Compound	Symmetry	Theory	Remark	Result
orthorhombic FeGe₂Mn₂N₂V₃	Fmm2, No. 42	PBEsol	doubtful	average distance from V to its 2 nearest neighbors 1.950 Å
monoclinic O₆V₂Zn	C2, No. 5	PBEsol	-	average distance from V to its 2 nearest neighbors 1.660 Å
Ag4TaVP2O12	Cm	PBEsol	-	average distance from V to its 2 nearest neighbors 1.686 Å; average distance from Ta to its 2 nearest neighbors 1.840 Å
monoclinic C₂Mn₃PtV₂	Cm, No. 8	r²SCAN	doubtful	average distance from V to its 2 nearest neighbors 2.162 Å; average distance from Mn to its 2 nearest neighbors 2.049 Å
Ag2VPO6	C2/m	PBEsol	-	average distance from V to its 2 nearest neighbors 1.673 Å
Ti6V2FePt3N3	C2/m	r²SCAN	-	average distance from V to its 2 nearest neighbors 1.963 Å; average distance from Fe to its 2 nearest neighbors 1.891 Å
orthorhombic O₂Sn₂TiV₅	Amm2, No. 38	r²SCAN	-	average distance from V to its 2 nearest neighbors 2.023 Å